DFT results

## Mg2Ag2In (space group P4/mbm), (100) surface, 7.5 Å film
GGA-PBEsol results
remark: doubtful
density of states within about 0.2 eV of the Fermi level: 0.396 states/eV per atom